Computed values

TiWN2 (space group P3m1, #156), (11-20) face, 4.6 Å thick film
functional: HSE06 hybrid DFT
remark: doubtful
electron affinity: 3.29 eV

GaAlSe3 (space group R3c), (11-20) surface, 12.9 Å film
functional: DFT-LDA
remark: doubtful: the cells may differ in a second way, such as a distortion that only some of them made, so their differences needn't come from the stated change
electron affinity: 5.29 eV

SnSe3 (space group P21/m, #11), (100) face, 11.2 Å thick film
functional: DFT-LDA
electron affinity: 4.73 eV

CdZn4S2Se3 (space group R3m), (11-20) surface, 4.0 Å film
functional: DFT-LDA
electron affinity: 3.63 eV

MoSTe (space group Pmmn, #59), ultrathin sheet, number of layers: 1
functional: r2SCAN+D3(BJ)-ATM
electron affinity: 4.05 eV

HfSnPtSe6 (space group R3), sheet, 3 layers
functional: rVV10
electron affinity: 5.18 eV

InGeTe3 (space group P-31m, #162), ultrathin sheet, number of layers: 1
functional: HSE12
electron affinity: 4.05 eV

Mo2S2SeTe (space group Pm, #6), ultrathin sheet, number of layers: 1
functional: r2SCAN+D3(BJ)
remark: doubtful
electron affinity: 3.79 eV

Zn5SSe3Te (space group R3m, #160), (11-20) face, 4.0 Å thick film
functional: DFT (PBEsol)
electron affinity: 3.24 eV

B1 sodium hydride, (001) face, 7.2 Å thick film
functional: r2SCAN meta-GGA
electron affinity: 0.60 eV

CdHg2Zn2Se5 (space group I-4m2), (100) surface, 4.2 Å film
functional: DFT (PBEsol)
electron affinity: 3.92 eV

HfSnPtS6 (space group P312, #149), ultrathin sheet, number of layers: 1
functional: HISS
electron affinity: 4.68 eV

NaH3O2 (space group Pbca, #61), ultrathin sheet, number of layers: 1
functional: HSE06+D3
electron affinity: 0.98 eV

MgPb3S2Se2 (space group R-3m, #166), (10-10) face, 3.6 Å thick film
functional: HSE06 hybrid DFT
electron affinity: 4.01 eV

LiSeAsS (space group Cm, #8), (010) face, 10.6 Å thick film
functional: HSEsol
electron affinity: 4.16 eV

MgPbS2 (space group C2/m, #12), (100) face, 14.0 Å thick film
functional: r2SCAN+rVV10
electron affinity: 3.00 eV

HfSeH2 (space group R-3m, #166), ultrathin sheet, number of layers: 1
functional: rVV10
electron affinity: 4.74 eV

ScCuSe2 (space group C2/m, #12), (110) face, 11.1 Å thick film
functional: HSE06 hybrid DFT
electron affinity: 3.83 eV

Sn2InSbTe5 (space group Cmc21, #36), ultrathin sheet, layer count 2
functional: HSE12s
electron affinity: 3.63 eV

SnN2 (space group Pa-3), (001) surface, 10.2 Å film
functional: HSE06 hybrid DFT
electron affinity: 3.34 eV

silicon phosphide (SiP) (space group R-3m, #166), ultrathin sheet, layer count 3
functional: rVV10
electron affinity: 4.34 eV

LiFeAl2O6 (space group C2/m, #12), (010) face, 4.2 Å thick film
functional: r2SCAN meta-GGA
remark: not the ground state
electron affinity: 5.34 eV

MgCd2Zn3S6 (space group P31m, #157), (10-10) face, 17.6 Å thick film
functional: LAK
electron affinity: 3.59 eV

RbSrCl3 (space group Pnma, #62), (001) face, 11.4 Å thick film
functional: HSE06 hybrid DFT
electron affinity: 1.79 eV